First-principles data

- wurtzite GaN, substitutional K impurity at the Ga site (KGa), most stable configuration of each charge state: HSE06 hybrid DFT (remark: not checked against measurements) change in formation energy at a hydrostatic volume change of -1.5% (charge -1, Fermi level at the valence band top) 285 meV, change in formation energy at a hydrostatic volume change of +1.5% (charge -1, Fermi level at the valence band top) -283 meV, change in formation energy at -2% biaxial strain in the (001) plane (charge -1, Fermi level at the valence band top) 535 meV, change in formation energy at +2% biaxial strain in the (001) plane (charge -1, Fermi level at the valence band top) -732 meV, change in formation energy at -1% strain under uniaxial stress along [100] in the most favourable orientation (charge -1, Fermi level at the valence band top) 45 meV, change in formation energy at +1% strain under uniaxial stress along [100] in the most favourable orientation (charge -1, Fermi level at the valence band top) -142 meV
- bixbyite In$_2$O$_3$, substitutional Re impurity at the In site (ReIn), most stable configuration of each charge state: HSE06 hybrid DFT (remark: the supercell may bias an open shell's anisotropy; not checked against measurements) change in formation energy at a hydrostatic volume change of -1.5% (charge +2, Fermi level at the valence band top) -48 meV, change in formation energy at a hydrostatic volume change of +1.5% (charge +2, Fermi level at the valence band top) 45 meV, change in formation energy at -2% biaxial strain in the (001) plane in the most favourable orientation (charge +2, Fermi level at the valence band top) -11 meV, change in formation energy at +2% biaxial strain in the (001) plane in the most favourable orientation (charge +2, Fermi level at the valence band top) 99 meV, change in formation energy at -1% strain under uniaxial stress along [110] in the most favourable orientation (charge +2, Fermi level at the valence band top) -3 meV, change in formation energy at +1% strain under uniaxial stress along [110] in the most favourable orientation (charge +2, Fermi level at the valence band top) 11 meV
- face-centered cubic Pt, substitutional vanadium dopant: DFT (PBEsol) (remark: this method missed its lab check) change in formation energy at a hydrostatic volume change of -1.5% -72 meV, change in formation energy at a hydrostatic volume change of +1.5% 66 meV, change in formation energy at -2% biaxial strain in the (111) plane -34 meV, change in formation energy at +2% biaxial strain in the (111) plane 111 meV, change in formation energy at -1% strain under uniaxial stress along [100] -7 meV, change in formation energy at +1% strain under uniaxial stress along [100] 9 meV
- 4H-SiC, F–Cl complex (F$_{\mathrm{i}}$–Cl$_{\mathrm{C}}$), most stable configuration of each charge state: HSE06 hybrid DFT (remark: not checked against measurements) change in formation energy at a hydrostatic volume change of -1.5% (charge 0) 432 meV, change in formation energy at a hydrostatic volume change of +1.5% (charge 0) -424 meV, change in formation energy at -2% biaxial strain in the (001) plane (charge 0) 992 meV, change in formation energy at +2% biaxial strain in the (001) plane (charge 0) -1058 meV, change in formation energy at -1% strain under uniaxial stress along [100] in the most favourable orientation (charge 0) 161 meV, change in formation energy at +1% strain under uniaxial stress along [100] in the most favourable orientation (charge 0) -245 meV
- cubic diamond (C), substitutional Cu dopant (CuC), most stable configuration of each charge state: HSE06 hybrid DFT change in formation energy at a hydrostatic volume change of -1.5% (charge 0) 395 meV, change in formation energy at a hydrostatic volume change of +1.5% (charge 0) -386 meV, change in formation energy at -2% biaxial strain in the (001) plane in the most favourable orientation (charge 0) 914 meV, change in formation energy at +2% biaxial strain in the (001) plane in the most favourable orientation (charge 0) -916 meV, change in formation energy at -1% strain under uniaxial stress along [110] in the most favourable orientation (charge 0) 225 meV, change in formation energy at +1% strain under uniaxial stress along [110] in the most favourable orientation (charge 0) -228 meV
- wurtzite AlN (P63mc), B on Al's site next to O on N's site, in its lowest form at each charge: HSE06 hybrid DFT (remark: not checked against measurements) change in formation energy at a hydrostatic volume change of -1.5% (charge 0) -115 meV, change in formation energy at a hydrostatic volume change of +1.5% (charge 0) 108 meV, change in formation energy at -2% biaxial strain in the (001) plane (charge 0) -221 meV, change in formation energy at +2% biaxial strain in the (001) plane (charge 0) 151 meV, change in formation energy at -1% strain under uniaxial stress along [100] in the most favourable orientation (charge 0) -116 meV, change in formation energy at +1% strain under uniaxial stress along [100] in the most favourable orientation (charge 0) -11 meV
- c-BN, substitutional C impurity at the N site (CN), most stable configuration of each charge state: HSE06 hybrid DFT (remark: not checked against measurements) change in formation energy at a hydrostatic volume change of -1.5% (charge +1, Fermi level at the valence band top) 124 meV, change in formation energy at a hydrostatic volume change of +1.5% (charge +1, Fermi level at the valence band top) -125 meV, change in formation energy at -2% biaxial strain in the (001) plane in the most favourable orientation (charge +1, Fermi level at the valence band top) 303 meV, change in formation energy at +2% biaxial strain in the (001) plane in the most favourable orientation (charge +1, Fermi level at the valence band top) -115 meV, change in formation energy at -1% strain under uniaxial stress along [110] in the most favourable orientation (charge +1, Fermi level at the valence band top) 122 meV, change in formation energy at +1% strain under uniaxial stress along [110] in the most favourable orientation (charge +1, Fermi level at the valence band top) -16 meV
- diamond cubic Si (Fd$\bar{3}$m), N-vacancy complex (VSi–NSi), most stable configuration of each charge state: HSE06 hybrid DFT change in formation energy at a hydrostatic volume change of -1.5% (charge 0) -329 meV, change in formation energy at a hydrostatic volume change of +1.5% (charge 0) 297 meV, change in formation energy at -2% biaxial strain in the (001) plane in the most favourable orientation (charge 0) -822 meV, change in formation energy at +2% biaxial strain in the (001) plane in the most favourable orientation (charge 0) 352 meV, change in formation energy at -1% strain under uniaxial stress along [110] in the most favourable orientation (charge 0) -334 meV, change in formation energy at +1% strain under uniaxial stress along [110] in the most favourable orientation (charge 0) 10 meV